DFT results

AlSiCN [Pmn21], carriers: holes, per-atom: 0.05 by r²SCAN -> superconducting critical temperature Tc at a hole concentration of 0.05 per atom in r2SCAN 1.3 K, anisotropic Tc at a doping of 0.05 holes per atom (r2SCAN) 1.3 K, EPC constant λ at a p-type doping level of 0.05 holes/atom (r2SCAN) 0.371, ω_log (r2SCAN, 0.05 holes/atom) 52.5 meV
Cu2ZnSnTe3Se [P1], carriers: holes, per-atom: 0.05 by r²SCAN -> superconducting critical temperature Tc at a hole concentration of 0.05 per atom in r2SCAN 0.0 K, anisotropic Tc at a doping of 0.05 holes per atom (r2SCAN) 0.0 K, EPC constant λ at a p-type doping level of 0.05 holes/atom (r2SCAN) 0.128, ω_log (r2SCAN, 0.05 holes/atom) 9.3 meV
AgCuZnSiTe4 [I-4], carriers: holes, per-atom: 0.05 by r²SCAN -> superconducting critical temperature Tc at a hole concentration of 0.05 per atom in r2SCAN 0.0 K, anisotropic Tc at a doping of 0.05 holes per atom (r2SCAN) 0.0 K, EPC constant λ at a p-type doping level of 0.05 holes/atom (r2SCAN) 0.19, ω_log (r2SCAN, 0.05 holes/atom) 9.8 meV
KZnSb [P6_3/mmc], carriers: holes, per-atom: 0.05 by r²SCAN -> superconducting critical temperature Tc at a hole concentration of 0.05 per atom in r2SCAN 0.0 K, anisotropic Tc at a doping of 0.05 holes per atom (r2SCAN) 0.0 K, EPC constant λ at a p-type doping level of 0.05 holes/atom (r2SCAN) 0.21, ω_log (r2SCAN, 0.05 holes/atom) 14.2 meV
Ca3MgSe4 [Cmmm], carriers: holes, per-atom: 0.05 by r²SCAN -> superconducting critical temperature Tc at a hole concentration of 0.05 per atom in r2SCAN 0.0 K, anisotropic Tc at a doping of 0.05 holes per atom (r2SCAN) 0.0 K, EPC constant λ at a p-type doping level of 0.05 holes/atom (r2SCAN) 0.161, ω_log (r2SCAN, 0.05 holes/atom) 13.3 meV
Ag2BeSnTe4 [I-4], carriers: holes, per-atom: 0.05 by r²SCAN -> superconducting critical temperature Tc at a hole concentration of 0.05 per atom in r2SCAN 0.0 K, anisotropic Tc at a doping of 0.05 holes per atom (r2SCAN) 0.0 K, EPC constant λ at a p-type doping level of 0.05 holes/atom (r2SCAN) 0.24, ω_log (r2SCAN, 0.05 holes/atom) 8.3 meV
CdBe4Te5 [I-4], carriers: holes, per-atom: 0.05 by r²SCAN -> superconducting critical temperature Tc at a hole concentration of 0.05 per atom in r2SCAN 0.2 K, anisotropic Tc at a doping of 0.05 holes per atom (r2SCAN) 0.2 K, EPC constant λ at a p-type doping level of 0.05 holes/atom (r2SCAN) 0.327, ω_log (r2SCAN, 0.05 holes/atom) 20.7 meV
MgZnSi2P4 [I-4], carriers: holes, per-atom: 0.05 by r²SCAN -> superconducting critical temperature Tc at a hole concentration of 0.05 per atom in r2SCAN 3.8 K, anisotropic Tc at a doping of 0.05 holes per atom (r2SCAN) 4.4 K, EPC constant λ at a p-type doping level of 0.05 holes/atom (r2SCAN) 0.53, ω_log (r2SCAN, 0.05 holes/atom) 24.5 meV
KCuZrS3 [Cmcm], carriers: holes, per-atom: 0.05 by r²SCAN -> superconducting critical temperature Tc at a hole concentration of 0.05 per atom in r2SCAN 0.0 K, anisotropic Tc at a doping of 0.05 holes per atom (r2SCAN) 0.0 K, EPC constant λ at a p-type doping level of 0.05 holes/atom (r2SCAN) 0.168, ω_log (r2SCAN, 0.05 holes/atom) 15.9 meV
Sc4C3 [I-43d], carriers: holes, per-atom: 0.05 by r²SCAN -> superconducting critical temperature Tc at a hole concentration of 0.05 per atom in r2SCAN 0.0 K, anisotropic Tc at a doping of 0.05 holes per atom (r2SCAN) 0.0 K, EPC constant λ at a p-type doping level of 0.05 holes/atom (r2SCAN) 0.22, ω_log (r2SCAN, 0.05 holes/atom) 29.9 meV